Calculated properties

rhombohedral barium mercury oxide Ba2HgO3 (space group No. 166) by hybrid DFT (HSE06) -> cell volume per atom 22.7 Å³ per atom
scheelite lutetium orthovanadate by r2SCAN+D3(BJ)-ATM -> lowest zone-center optical phonon frequency (negative if imaginary) 115.2 1/cm, relative permittivity ε_r (electronic contribution, averaged over directions) 4.862, directionally averaged long-wavelength refractive index 2.205, optical anisotropy Δn (n_e − n_o) -0.115
tetragonal Zr-Ti-Cu-Ga compound ZrTi2CuGa2 (space group No. 139) by hybrid DFT (HSE06) -> calculated VBM–CBM gap 0.00 eV
cubic Li-Pt-Ga compound LiPtGa2 (space group No. 225) by DFT (PBEsol) -> density 10.05 g/cc, average distance from each atom to its closest neighbor 2.636 Å, lattice parameter a 6.088 Å, average Ga-site bond length (8 nearest neighbors) 2.636 Å [measured: a = 6.055 Å (filled CaF2 type)]
rhombohedral calcium aluminum tantalum oxide Ca2AlTaO6 (space group No. 148) by SevenNet-0 (machine-learned potential) -> C11 297.7 GPa, C12 149.6 GPa, C13 95.22 GPa, C33 275.3 GPa, C44 -38.02 GPa
tetragonal cesium rubidium magnesium arsenide CsRbMg2As2 (space group No. 99) by DFT (PBEsol) -> formation energy from the elements -0.68 eV atom⁻¹
monoclinic Zn4SeS2Te (space group No. 8), uniaxial strain ∥ [100]: +1.2% by DFT (r2SCAN) -> strain energy per atom 0.817 meV atom⁻¹, tension-positive uniaxial stress 0.975 GPa
GdFClI (space group R3m) by HSE06+D3(BJ) -> lowest zone-center optical phonon frequency (negative if imaginary) 84.26 1/cm
trigonal tin platinum selenide SnPt2Se6 (space group No. 164), +1.5% (0001) biaxial strain, out-of-plane dimension fixed by rVV10 (remark: without LO-TO splitting) -> highest Γ-point phonon frequency 220 1/cm
cubic barium ruthenium indium oxide Ba2RuInO6 (space group No. 225) by DFT (PBEsol) (remark: not the ground state) -> maximum spin magnetic moment on a single atom 1.616 Bohr magnetons
orthorhombic hafnium tungsten niobium silicide HfW2NbSi4 (space group No. 25) by PET-OMat-S (machine-learned potential) (remark: without LO-TO splitting) -> highest Γ-point phonon frequency 404 1/cm
orthorhombic hafnium copper boride Hf2CuB2 (space group No. 65) by TPSS -> calculated VBM–CBM gap 0.00 eV
trigonal zinc mercury sulfide ZnHgS2 (space group No. 156), at the lattice parameters of ZnHgSe2 by PBE0 -> calculated minimum direct band gap 1.578 eV
monoclinic Hf-Ta-Pt compound HfTaPt10 (space group No. 12), (001) biaxial strain, ε = -1% by DFT (PBEsol) (remark: without LO-TO splitting) -> highest Γ-point phonon frequency 191 1/cm
tetragonal Ag2MgSiS4 (space group No. 82) by hybrid DFT (HSE06) -> lowest zone-center optical phonon frequency (negative if imaginary) 37.14 1/cm
rhombohedral InCaSrNaBr6 (space group No. 146), at the lattice parameters of NaCaCdInBr6 by DFT (PBEsol) -> static dielectric constant κ 7.9
monoclinic Nb-Ni-Pt compound NbNiPt (space group No. 15), (001) biaxial strain, ε = +3% by DFT (r2SCAN) -> lattice parameter a 4.858 Å, lattice constant b 8.431 Å, c lattice constant 4.687 Å, density 12.82 g/cc, average distance from each atom to its closest neighbor 2.707 Å, minimum distance from Pt to its nearest neighbors 2.717 Å
rhombohedral scandium indium selenide Sc2InSe (space group No. 160) by DFT (PBEsol) -> formation energy from the elements -1.01 eV atom⁻¹
hexagonal TiO (titanium monoxide) (space group No. 187) by PBEsol+DMFT -> largest long-lived d-shell local moment in the paramagnetic state 0.062 Bohr magnetons, largest unscreened (instantaneous) d-shell local moment 1.451 Bohr magnetons
cubic CuGeSb (space group No. 198) by HISS (remark: doubtful) -> DOS within ~0.4 eV of E_F 0.338 states/eV per atom
Ni2GeO6 (space group C2/m) by rVV10 -> m_e* 1.30 m0
famatinite-type Cu3AsSe4, uniaxial strain ∥ [001]: +1.6% by hybrid DFT (HSE06) (remark: doubtful) -> calculated VBM–CBM gap 0.37 eV [measured: unstrained Cu3AsSe4 (I-42m): band gap 0.88 eV (298 K)]
tetragonal Ir-Pt compound Ir5Pt3 (space group No. 123) by DFT (r2SCAN) -> cell volume per atom 14.6 Å³ per atom
hexagonal molybdenum vanadium telluride MoVTe4 (space group No. 187) by rMS-RPBEl -> maximum spin magnetic moment on a single atom 1.126 Bohr magnetons
tetragonal tantalum titanium germanide TaTi3Ge2 (space group No. 107) by hybrid DFT (HSE06) -> lowest zone-center optical phonon frequency (negative if imaginary) 109.1 1/cm
TiSeHI (space group R3m) by r2SCAN+D3(BJ) -> hole effective mass (harmonic mean over directions) 1.276 m0
Ba2Cd3Ag (space group R-3m) by DFT (PBEsol) -> resistivity–mean free path product in the basal plane 12.34 10⁻¹⁶ Ω m², c-axis resistivity–mean free path product 15.09 10⁻¹⁶ Ω m², Poisson's ratio (Hill) 0.344, polycrystalline P-wave velocity 2.741 km/s, v_t (polycrystal) 1.335 km/s, Debye characteristic temperature from elastic data 147.4 K
rhombohedral lithium lanthanum niobium oxide LiLa2NbO6 (space group No. 146) by DFT (PBEsol) -> hole effective mass (harmonic mean over directions) 1.433 m0
trigonal Sr3SSe2 (space group No. 164), uniaxial strain ∥ [1-100]: +1% by PET-MAD-S 1.6 (machine-learned potential) (remark: without LO-TO splitting) -> highest Γ-point phonon frequency 242 1/cm
monoclinic Ag2BaSiS2Te2 (space group No. 5) by SevenNet-l3i5 (machine-learned potential) -> cell volume per atom 28.2 Å³ per atom
tetragonal gadolinium silver silicide GdAg2Si2 (space group No. 139) by PET-OMat-S (machine-learned potential) -> cell volume per atom 18.8 Å³ per atom
Mg2Ge2PBi2As (space group C2) by rev-vdW-DF2 -> calculated VBM–CBM gap 0.00 eV